{"formula": "Ca6N3ClF2", "sg": "P-3m1, no. 164", "xc": "a fit to the RPA's screening (on r²SCAN's bands)", "inverse range of the dielectric screening [Å⁻¹]": 1.34}
{"formula": "β-quartz-type AlPO4", "xc": "a fit to the RPA's screening (on r²SCAN's bands)", "inverse range of the dielectric screening [Å⁻¹]": 1.35}